Simulation summary

At the DFT (LDA) level, a slab model of the (100) surface of InAu3 (thickness ≈ 7 Å, Co substituted for the outermost Au) shows a work function Φ of 4.62 eV.